Computed values

RuNiCu (P3m1), Ag substituting for Ru, 1 in 9; DFT (PBEsol); electronic density of states near the Fermi level (within about 0.4 eV) 1.176 states/eV per atom
MgRu2Ge2 (I4/mmm); DFT (PBEsol); electronic density of states near the Fermi level (within about 0.4 eV) 0.378 states/eV per atom
RhIr₃La₂Ge₄ (P4̄m2, No. 115); GAM; electronic density of states near the Fermi level (within about 0.4 eV) 0.622 states/eV per atom
Sn₃Cu₄AgNi₈ (Pmmm, No. 47), point defect Cd_Sn (site 1 of 2), on 1 of 6 sublattice sites; DFT (PBEsol); electronic density of states near the Fermi level (within about 0.4 eV) 0.512 states/eV per atom
AlFe₆Ge (P6̄m2, No. 187), neutral point defect Vac_Fe (site 2 of 2), simulation box of 24 atoms; r2SCAN meta-GGA; electronic density of states near the Fermi level (within about 0.4 eV) 0.583 states/eV per atom; electron spin polarization in an energy window around EF -40.44 %; total magnetization of the cell 43.26 Bohr magnetons; largest on-site spin moment 2.742 Bohr magnetons
CoTiSi (P6̄2m, No. 189), point defect Mn_Ti, 16.7% Mn-doped; MS-PBEl; electronic density of states near the Fermi level (within about 0.4 eV) 0.599 states/eV per atom; electron spin polarization in an energy window around EF 6.38 %; total magnetization of the cell 4.029 Bohr magnetons; largest on-site spin moment 2.915 Bohr magnetons
Al₄Ir₅Ta (P4/mmm, No. 123); DFT (PBEsol); electronic density of states near the Fermi level (within about 0.4 eV) 0.215 states/eV per atom
VMoSe₄ (Pmma, No. 51), point defect Cl_Se (next to 1 Mo and 2 V), 6.25% Cl-doped; rVV10; electronic density of states near the Fermi level (within about 0.4 eV) 0.518 states/eV per atom; electron spin polarization in an energy window around EF -3.42 %; largest on-site spin moment 0.474 Bohr magnetons